Simulation summary

Compound; Space group; System; Functional; Computed band gap [eV]
Te5 Ti1; Cmcm; -; HSE06+D3(BJ); 0.00
O4 Si1 Sr2; I4/mmm; -; DD-r²SCANH; 6.99
RhAsP; P21/c; -; HSE; 0.90
Co1 La1 Pd1 Sb2 (110) surface; P4/nmm; slab thickness = 9.0 Å; GGA-PBEsol; 0.00